DFT results

When C3Nb2Sn3Y4 (C2/c, no. 15) is calculated with r²SCAN, the electrons per atom (filled shells, Y 4d) is 2.0, the electrons per atom (filled shells, Nb 4d) is 4.0, the band centre from the Fermi level (filled shells, Nb 4d) is -2.77 eV, the electrons per atom (filled shells, Sn 5s) is 1.4, the band centre from the Fermi level (filled shells, Sn 5s) is -7.45 eV and the electrons per atom (filled shells, Sn 5p) is 2.8. We ran r2SCAN+rVV10 on Ba2Ca2BiSbO (I4mm) and found that its electrons per atom (filled shells, Sb 5s) is 1.8, its band centre from the valence band top (filled shells, Sb 5s) is -8.19 eV, its electrons per atom (filled shells, Sb 5p) is 4.9, its band centre from the valence band top (filled shells, Sb 5p) is -1.32 eV, its electrons per atom (filled shells, O 2p) is 5.4 and its band centre from the valence band top (filled shells, O 2p) is -3.26 eV. We ran r2SCAN+rVV10 on AlH2Cl3 (Cmcm) and found that its electrons per atom (filled shells, Al 3p) is 1.5, its electrons per atom (filled shells, H 1s) is 1.0, its band centre from the valence band top (filled shells, H 1s) is -3.29 eV, its electrons per atom (filled shells, Cl 3p) is 5.4 and its band centre from the valence band top (filled shells, Cl 3p) is -1.83 eV. When CuDySn (P63/mmc, no. 194) is calculated with r²SCAN, the electrons per atom (filled shells, Sn 5p) is 3.3 and the band centre from the Fermi level (filled shells, Sn 5p) is -2.60 eV. We ran r²SCAN on BaOSeZn (Cmcm, no. 63) and found that its electrons per atom (filled shells, Se 4p) is 5.2 and its band centre from the valence band top (filled shells, Se 4p) is -1.91 eV. When La2Rh4PtAs3 (P-4m2) is calculated with r²SCAN, the electrons per atom (filled shells, Pt 5d) is 9.0, the band centre from the Fermi level (filled shells, Pt 5d) is -3.00 eV, the electrons per atom (filled shells, As 4s) is 1.6, the band centre from the Fermi level (filled shells, As 4s) is -11.96 eV, the electrons per atom (filled shells, As 4p) is 3.4 and the band centre from the Fermi level (filled shells, As 4p) is -4.43 eV. When LaNb4O6 (P4/mmm) is calculated with r²SCAN, the electrons per atom (filled shells, O 2p) is 4.9 and the band centre from the Fermi level (filled shells, O 2p) is -6.42 eV. We ran r²SCAN on Ge2IrPd (Pmc21, no. 26) and found that its electrons per atom (filled shells, Ir 5d) is 8.1, its band centre from the Fermi level (filled shells, Ir 5d) is -3.30 eV, its electrons per atom (filled shells, Pd 4d) is 9.2, its band centre from the Fermi level (filled shells, Pd 4d) is -3.88 eV, its electrons per atom (filled shells, Ge 4s) is 1.4 and its band centre from the Fermi level (filled shells, Ge 4s) is -9.23 eV. When C15H8F5NO3 (P21, no. 4) is calculated with r2SCAN+rVV10, the electrons per atom (filled shells, N 2p) is 3.2, the band centre from the valence band top (filled shells, N 2p) is -3.49 eV, the electrons per atom (filled shells, F 2p) is 5.2 and the band centre from the valence band top (filled shells, F 2p) is -6.16 eV. We ran r2SCAN+rVV10 on K2ScTe4U (P2/m, no. 10) and found that its electrons per atom (filled shells, K 3p) is 6.0, its band centre from the valence band top (filled shells, K 3p) is -15.08 eV, its electrons per atom (filled shells, Sc 3d) is 1.6, its band centre from the valence band top (filled shells, Sc 3d) is -3.00 eV, its electrons per atom (filled shells, U 6d) is 2.1 and its electrons per atom (filled shells, U 5f) is 3.2. We ran r²SCAN on N5Ti6 (C2/m, no. 12) and found that its electrons per atom (filled shells, Ti 3d) is 2.6, its band centre from the Fermi level (filled shells, Ti 3d) is -3.51 eV, its electrons per atom (filled shells, N 2p) is 4.2 and its band centre from the Fermi level (filled shells, N 2p) is -5.71 eV. We ran r2SCAN+U on F7NaPu2 (R-3m, no. 166) and found that its electrons per atom (filled shells, Pu 6d) is 0.9, its band centre from the valence band top (filled shells, Pu 6d) is -6.15 eV, its electrons per atom (filled shells, Pu 5f) is 5.2, its band centre from the valence band top (filled shells, Pu 5f) is -0.48 eV, its electrons per atom (filled shells, F 2p) is 5.5 and its band centre from the valence band top (filled shells, F 2p) is -5.31 eV. When FeNi2Ti3 (P4/mmm, no. 123) is calculated with r²SCAN, the electrons per atom (filled shells, Ti 3d) is 2.9, the band centre from the Fermi level (filled shells, Ti 3d) is -2.26 eV, the electrons per atom (filled shells, Fe 3d) is 6.9, the band centre from the Fermi level (filled shells, Fe 3d) is -2.07 eV, the electrons per atom (filled shells, Ni 3d) is 8.8 and the band centre from the Fermi level (filled shells, Ni 3d) is -2.44 eV. When FeGa2MgRh4 (P4/mmm, no. 123) is calculated with r²SCAN, the electrons per atom (filled shells, Ga 4p) is 2.4 and the band centre from the Fermi level (filled shells, Ga 4p) is -3.87 eV. We ran r²SCAN on Cu4Ga3La2Si (P-4m2, no. 115) and found that its electrons per atom (filled shells, La 5d) is 2.3, its band centre from the Fermi level (filled shells, La 5d) is -2.42 eV, its electrons per atom (filled shells, La 4f) is 0.2, its band centre from the Fermi level (filled shells, La 4f) is -1.79 eV, its electrons per atom (filled shells, Cu 3d) is 9.7 and its band centre from the Fermi level (filled shells, Cu 3d) is -3.34 eV. We ran r2SCAN+U on Co10Ge3O16 (R-3m, no. 166) and found that its electrons per atom (filled shells, Co 3d) is 7.2, its band centre from the valence band top (filled shells, Co 3d) is -2.74 eV, its electrons per atom (filled shells, Ge 4s) is 0.6, its band centre from the valence band top (filled shells, Ge 4s) is -8.25 eV, its electrons per atom (filled shells, Ge 4p) is 0.9 and its band centre from the valence band top (filled shells, Ge 4p) is -5.41 eV.